Relaxed structures from a DFT study of O3 adsorbed on bare β-Si3N4(10-10)

They can include metastable forms and reference structures, such as a clean host or a free molecule. Learned potentials proposed many of the starting structures, and made any amorphous part.

A slab (H12N48Si36), relaxed in r2SCAN+rVV10 with the first 48 atoms held:
96
Lattice="11.5584 0 0 -1.5723 11.451 0 0 0 23" pbc="T T F"
H 10.957 0.417 5
H 8.768 2.325 5
H 6.58 4.234 5
H 4.391 6.143 5
H 2.203 8.051 5
H 0.014 9.96 5
H 4.838 0.961 6.159
H 2.649 2.869 6.159
H 0.461 4.778 6.159
H 9.831 6.686 6.159
H 7.642 8.595 6.159
H 5.454 10.504 6.159
Si 10.872 0.317 6.477
Si 8.683 2.225 6.477
Si 6.495 4.134 6.477
Si 4.306 6.042 6.477
Si 2.118 7.951 6.477
Si -0.071 9.859 6.477
N 5.232 0.477 6.955
N 9.247 0.663 6.975
N 3.044 2.386 6.955
N 7.058 2.571 6.975
N 0.855 4.294 6.955
N 4.87 4.48 6.975
N 10.225 6.203 6.955
N 2.681 6.388 6.975
N 8.037 8.111 6.955
N 0.493 8.297 6.975
N 5.848 10.02 6.955
N 9.863 10.205 6.975
N 0.355 1.511 7.179
N 9.725 3.42 7.179
N 7.536 5.328 7.179
N 5.348 7.237 7.179
N 3.159 9.145 7.179
N 0.971 11.054 7.179
Si 1.998 1.187 7.629
Si -0.191 3.095 7.629
Si 9.18 5.003 7.629
Si 6.991 6.912 7.629
Si 4.803 8.82 7.629
Si 2.614 10.729 7.629
Si 6.138 1.516 7.997
Si 3.95 3.425 7.997
Si 1.761 5.333 7.997
Si -0.427 7.242 7.997
Si 8.943 9.15 7.997
Si 6.754 11.059 7.997
N 7.281 0.619 8.943
N 5.054 2.496 8.931
N 2.876 4.409 8.93
N 0.706 6.349 8.943
N 10.077 8.234 8.919
N 7.874 10.158 8.919
N 7.041 6.941 9.327
N -0.093 3.251 9.362
N 9.25 5.144 9.379
N 4.96 8.889 9.378
N 2.784 10.828 9.36
N 1.928 1.087 9.476
Si 10.49 4.361 10.337
Si 8.197 6.184 10.344
Si 6.127 7.982 10.341
Si 4.013 10.013 10.336
Si 3.467 0.49 10.391
Si 1.128 2.527 10.392
Si 10.121 8.412 10.631
Si 8.051 10.215 10.631
Si 7.317 0.623 10.707
Si 5.131 2.652 10.717
Si 3.026 4.49 10.713
Si 0.716 6.376 10.707
Si -0.668 11.368 10.745
N 9.778 10.106 10.863
N 9.044 0.341 11.126
N 6.852 2.288 11.097
N 4.705 4.288 11.081
N 2.43 6.141 11.098
N 0.204 8.048 11.124
Si 7.882 3.558 11.243
Si 3.56 7.323 11.241
N 7.503 8.689 11.246
N 0.157 1.325 11.312
Si 10.096 1.596 11.282
N 9.514 3.144 11.277
N 8.695 7.65 11.255
N 2.932 8.884 11.274
Si 1.318 9.25 11.278
N 0.831 10.816 11.306
N 4.253 1.452 11.395
N 1.969 3.445 11.393
N 7.365 5.102 11.41
N -0.447 5.452 11.379
N 5.16 7.018 11.407
N 5.001 10.787 11.377
Si 5.635 5.345 12.243
